Computed values

According to hybrid DFT (HSE06), Ca on Hf's site next to a vacancy of O in monoclinic HfO2 (P21/c) (on the O site with 3 Hf neighbours at a mean 2.08 Å, net spin 0 μB at charge +2 and 1 μB at charge +1, in a metastable form at charge +1) (remark: one charge is never the lowest (negative U); the host also self-traps holes; such values missed their lab check) has a luminescence band width at 0 K for capture of a hole by the defect with charge +1 of 0.51 eV.